Simulation summary

Within WC, Ru4Al3Sn (Im-3m) (remark: doubtful: it includes the strain energy of another functional's geometry) is found to have a mixing energy relative to RuAl and RuSn in the Pm-3m structure of 7.192 meV per atom.